Simulation summary

Calculations on a film, in (10-10) orientation, of ordered Ga0.5Al0.5 (≈8-Å-thick layer, film plane {211} in the underlying cubic frame, outermost Al exchanged for Sn) with GGA-PBEsol yield a mean distance to the nearest neighbour of 2.764 Å, a height between the outermost atoms of 7.536 Å and a distance from a replaced site to the nearest atom of the rest of the film of 2.889 Å.
With rev-vdW-DF2, we obtain for an isolated sheet of GeSb2SeTe3 in R3m (2-layer) a mean distance to the nearest neighbour of 2.936 Å, a height between the outermost atoms of 24.68 Å and a mean spacing of the layers of 13.68 Å.
Calculations on Pb6S5Se(10-10) surface in P-3m1 (slab thickness = 7.3 Å) with GGA-PBEsol yield a mean distance to the nearest neighbour of 2.719 Å, a distance between the film's outermost nuclei of 6.247 Å and a shortest distance between two atoms of 2.684 Å.
With GGA-PBE, we obtain for chalcopyrite CuGaS2(110) surface (slab thickness = 7.6 Å) a mean distance to the nearest neighbour of 2.266 Å, a distance between the film's outermost nuclei of 6.366 Å and a shortest distance between two atoms of 2.218 Å.
Calculations on ordered Ta0.5Nb0.5P(100) surface in Imm2 (slab thickness = 10.0 Å) with GGA-PBE yield a mean distance to the nearest neighbour of 2.482 Å, a distance between the film's outermost nuclei of 8.464 Å and a shortest distance between two atoms of 2.395 Å.
With GGA-PBE, we obtain for B20 CoSi(001) surface in P2_13 (slab thickness = 11.1 Å) a mean distance to the nearest neighbour of 2.313 Å, a distance between the film's outermost nuclei of 9.564 Å and a shortest distance between two atoms of 2.290 Å.
Calculations on the (11-20) surface of CuPt-ordered InAlP2 in R3m (4.0 Å film) with GGA-PBEsol yield a mean distance to the nearest neighbour of 2.352 Å, a distance between the film's outermost nuclei of 2.639 Å and a shortest distance between two atoms of 2.297 Å.
Calculations on an isolated sheet of AsSbSeTe2 in R3m (2-layer) with PBE+D3(BJ) yield a mean distance to the nearest neighbour of 2.882 Å, a height between the outermost atoms of 16.47 Å and a mean spacing of the layers of 9.649 Å.
With DFT-LDA, we obtain for ordered NiGe0.5Si0.5(010) surface in Pmc2_1 (slab thickness = 16.8 Å) a mean distance to the nearest neighbour of 2.264 Å, a distance between the film's outermost nuclei of 15.35 Å and a shortest distance between two atoms of 2.194 Å.
With GGA-PBEsol, we obtain for TaRu(11-20) surface in R-3m (slab thickness = 7.3 Å) a mean distance to the nearest neighbour of 2.633 Å, a distance between the film's outermost nuclei of 5.739 Å and a shortest distance between two atoms of 2.559 Å.
With GGA-PBEsol, we obtain for MoRu2Al(110) surface in Fm-3m (slab thickness = 8.6 Å) a mean distance to the nearest neighbour of 2.533 Å, a distance between the film's outermost nuclei of 6.814 Å and a shortest distance between two atoms of 2.472 Å.
With GGA-PBE, we obtain for CdZnSSe(11-20) surface in P3m1 (slab thickness = 8.2 Å) a mean distance to the nearest neighbour of 2.411 Å, a distance between the film's outermost nuclei of 6.991 Å and a shortest distance between two atoms of 2.295 Å.